First-principles data

Compound & Symmetry & Case & Method & Remark & Result \\
\hline
NiCo$_2$Ti & P4/mmm & - & r²SCAN & - & formation energy -0.27 eV/atom \\
NbO$_2$ & P2$_1$/c & - & r2SCAN+rVV10 & without LO-TO splitting & highest zone-center phonon 773 cm-1 \\
BiCdBa & P$\bar{6}$m2 & - & r2SCAN+rVV10 & the magnetic order is undecided & largest atomic moment 0.09 μB; magnetisation 0.05 T; size of the spin polarisation at Fermi level 17 % \\
CdSrK$_2$Sb$_2$ & Pmc2$_1$ & - & r2SCAN+rVV10 & - & magnetic moment 0.00 μB/atom \\
ThTc2Al3 & P6/mmm & - & PBE, from the Fermi surface & - & mean plasma frequency 4.85 eV \\
AlZnAg & Pnma & - & r²SCAN & - & volume 15.7 Å³/atom \\
AgNa$_2$KO$_2$ & Pnnm & - & r²SCAN & - & magnetic moment 0.00 μB/atom \\
BaNaH$_3$ & Pm$\bar{3}$m & - & r²SCAN & - & magnetic moment 0.00 μB/atom \\
CuMg3O4 & Pm-3m & - & r²SCAN & - & volume 9.3 Å³/atom \\
AuLi$_2$Sb & F$\bar{4}$3m & compare: mixture & RPBE against the same mixture & - & energy in RPBE above the mixture of its competing phases 1 meV per atom \\
BeZnSi$_2$O$_6$ & R$\bar{3}$ & - & r2SCAN+rVV10 & - & formation energy -2.61 eV/atom \\
LiClF$_2$ & C2 & - & r2SCAN+rVV10 & - & magnetic moment 0.00 μB/atom \\